Simulation summary

Q: What does hybrid DFT (HSE06) give for a (101)-oriented Nb2RuPtSn2 surface in I-42d (top layer NbSn, then Pt, NbSn and Ru, from the bulk band edges)?
A: The ionisation energy is 4.77 eV.

Q: What does hybrid DFT (HSE06) give for the (121) surface of Sr3AsN in Pnma (ending in 4 Sr over Sr, from the bulk band edges) (remark: The ionisation energy lies outside the usual range, so it may be wrong)?
A: The ionisation energy is 1.95 eV.

Task: estimate the hybrid DFT (HSE06) result for the (110) surface of Nb2VO6 in P42/mnm (ending in 3 O over Nb4V2O6, from the bulk band edges).
Answer: ionisation energy 4.76 eV

Q: What does hybrid DFT (HSE06) give for a (110)-oriented MgNi2O4 surface in I41/a (top layer O, then Ni2O2, from the bulk band edges)?
A: The ionisation energy is 7.40 eV.